Computed values

Formula	Space group	Case	Theory	Remark	Maximum stable charge state, q_max [e]	Minimum stable charge q_min [e]
ordered Mg₀.₅Zn₀.₅Se	P4̄m2, tetragonal	Gd-on-Zn substitution, alloy with an ordered atomic arrangement	HSE06 hybrid DFT	this method missed its lab check	1	0.00
ordered Hf₀.₅Zr₀.₅O₂	P2₁, monoclinic	Na-on-Zr substitution, alloy with an ordered atomic arrangement	HSE06 hybrid DFT	-	1	-3
ordered Ga₀.₂₅Al₀.₇₅P	P4̄3m, cubic	O-on-P substitution, alloy with an ordered atomic arrangement	DD-RSH-CAM	this method missed its lab check	1	-1
zinc blende aluminum phosphide	-	Ag-on-Al substitution	r²SCAN with HSE06 band edges	-	1	-2